Simulation summary

GGA-PBEsol run on tetragonal LaCuOTe (P4/nmm) finished: hole conductivity effective mass (directional harmonic mean) = 0.397 m0
HSE run on α-cristobalite GeO2 (P41212), +1.6% biaxial strain in the (100) plane finished: calculated lowest direct bandgap = 5.535 eV, hole conductivity effective mass (directional harmonic mean) = 2.835 m0, elastic strain energy = 0.889 meV atom⁻¹, mean in-plane stress σ∥ (positive = tensile) = 0.796 GPa; vs experiment: unstrained GeO2 (rutile, P42/mnm): band gap = 4.68 eV
r2SCAN+rVV10 run on rhombohedral Ge3Sc2Se3Te3 (R3m), (0001) plane strained biaxially by +2.4% finished: a-axis lattice constant = 4.029 Å, c-axis lattice parameter = 64.02 Å, volumetric mass density = 5.133 g/cm3, mean NN distance = 2.738 Å, d_min(Te–first shell) = 2.749 Å, longest Te bond length in the first coordination shell = 2.771 Å
r²SCAN run on tetragonal TiAl2 (I4_1/amd), biaxially strained by -2.4% in the (100) plane, cell otherwise fixed finished: calculated VBM–CBM gap = 0.00 eV